First-principles data

5-layer MoS2 with AbA BcB AbA BaB AbA stacking, sites lettered from the bottom, anions in capitals
functional: rev-vdW-DF2
remark: not checked against measurements; this method probably binds layers somewhat too strongly
per-interface interlayer cohesive energy: 22.72 meV/Å^2

6L WSe2 with layer sequence AbA–BcB–AbA–CaC–BcB–CaC (bottom to top), sites lettered from the bottom, anions in capitals
functional: r2SCAN+rVV10
remark: not checked against measurements
per-interface interlayer cohesive energy: 21.92 meV/Å^2

a stack of MoS2, WS2 and MoS2 (bottom to top) in AbA BcB AbA stacking, sites lettered from the bottom, anions in capitals, strained to a common lattice
functional: rev-vdW-DF2
remark: not checked against measurements; this method probably binds layers somewhat too strongly
per-interface interlayer cohesive energy: 22.41 meV/Å^2

HfS2 monolayer on a polar single-layer CuInP2S6 substrate, √3×√3 on 1×1 cells, rotated by 30°, the polar layer strained to fit, the polar layer's dipole towards HfS2, which lies on its side with the Cu
functional: rev-vdW-DF2
remark: not checked against measurements; this method probably binds layers somewhat too strongly
interlayer BE: 18.94 meV/Å^2

an antiparallel bilayer of Bi2SeTe2 sliding from AbCaB CbAcB to AbCaB AcBaC stacking, sites lettered from the bottom, anions in capitals
functional: optB86b-vdW
remark: not checked against measurements; sensitive to the choice of valence shells
interlayer BE: 22.43 meV/Å^2
E_barrier for interlayer sliding: 30.94 meV per unit cell
area-normalized sliding barrier: 1.946 meV/Å^2
peak interlayer shear stress τ_max: 400 MPa

a 3-layer stack of GaS in AbbA BccB AbbA stacking, sites lettered from the bottom, anions in capitals
functional: optB86b-vdW
remark: not checked against measurements; this method probably binds layers somewhat too strongly
per-interface interlayer cohesive energy: 19.22 meV/Å^2

bilayer of GaSe-type GaInTe2 (Te-Ga-In-Te from the bottom) sliding from AbbA BaaB to AbbA CbbC stacking, sites lettered from the bottom, anions in capitals
functional: DFT (LDA)
remark: not checked against measurements; the LDA lacks long-range dispersion
interlayer binding energy (in AbbA CbbC stacking): 10.73 meV/Å²

bilayer of GaSe-type GaInSe2 (Se-In-Ga-Se from the bottom) on SnSe2 sliding from AbC AbbA to AbC BccB stacking, sites lettered from the bottom, anions in capitals, strained to a common lattice
functional: rev-vdW-DF2
remark: not checked against measurements; sensitive to the choice of valence shells
interlayer binding energy (in AbC AbbA stacking): 17.21 meV/Å²
per-cell sliding energy barrier out of AbC AbbA stacking: 22.38 meV per unit cell
areal sliding barrier from AbC AbbA stacking: 1.725 meV/Å^2
energy barrier to sliding out of AbC BccB stacking: 14.14 meV per unit cell
peak interlayer shear stress (out of AbC AbbA stacking): 367 MPa

SnSSe-on-PtSe2 bilayer, with the SnSSe layer ordered S-Sn-Se upward, going from AbC AcB to AbC BaC stacking by sliding, sites lettered from the bottom, anions in capitals, strained to a common lattice
functional: optB86b-vdW
remark: not checked against measurements; rough, as the gap is nearly or fully closed; sensitive to the choice of valence shells
work of separation of the AbC BaC stacked bilayer: 21.53 meV/Å^2
sliding energy barrier from AbC BaC stacking: 25.47 meV per unit cell
area-normalised sliding barrier from the AbC BaC stacking: 2.115 meV/Å^2
sliding energy barrier from AbC AcB stacking: 13.76 meV per unit cell
peak interlayer shear stress out of AbC BaC stacking: 428 MPa

PtSSe-on-PtS2 bilayer, with the PtSSe layer ordered Se-Pt-S upward, going from AbC AcB to AbC BaC stacking by sliding, sites lettered from the bottom, anions in capitals, strained to a common lattice
functional: optB86b-vdW
remark: not checked against measurements; sensitive to the choice of valence shells
work of separation of the AbC AcB stacked bilayer: 24.03 meV/Å^2
sliding energy barrier from AbC AcB stacking: 31.84 meV per unit cell
area-normalised sliding barrier from the AbC AcB stacking: 2.865 meV/Å^2
sliding energy barrier from AbC BaC stacking: 18.11 meV per unit cell
peak interlayer shear stress out of AbC AcB stacking: 659 MPa

AbA/CaC/AcA/CbC-stacked 4-layer MoSe2, sites lettered from the bottom, anions in capitals
functional: rev-vdW-DF2
remark: not checked against measurements; sensitive to the choice of valence shells
per-interface interlayer cohesive energy: 22.72 meV/Å^2

monolayer H-WTe2 on a polar monolayer of α-In2Se3, 2×2 on √3×√3 cells, rotated by 30°, the polar layer strained to fit, the polar layer's dipole away from H-WTe2, which lies on its sixfold side
functional: rev-vdW-DF2
remark: not checked against measurements; rough, as the gap is nearly or fully closed; sensitive to the choice of valence shells
interlayer BE: 17.29 meV/Å^2
interlayer spacing d (between the facing atomic planes): 3.490 Å

5-layer stack of WS2 in AbA BcB CbC BaB AbA stacking, sites lettered from the bottom, anions in capitals
functional: rev-vdW-DF2
remark: not checked against measurements; this method probably binds layers somewhat too strongly
per-interface interlayer cohesive energy: 22.71 meV/Å^2

bilayer of MoSiGeN4 (N-Si-N-Mo-N-Ge-N from the bottom) on WSi2N4 sliding from AbBcBbA BcCaCcB to AbBcBbA CaAbAaC stacking, sites lettered from the bottom, anions in capitals, strained to a common lattice
functional: DFT (LDA)
remark: not checked against measurements; the LDA lacks long-range dispersion
interlayer binding energy (in AbBcBbA BcCaCcB stacking): 9.65 meV/Å²